Computed values

Within HISS, a (100)-oriented surface of ordered YSc1.5Ga0.5N3 (C2/m, no. 12) (13.7 Å slab) is found to have a calculated energy band gap of 2.03 eV.

A (110)-oriented surface of Ni2MnSc3 (P4/mmm, no. 123) (4.4 Å slab) was studied in DFT (PBEsol), where its γ_surf equals 1.36 J m-2.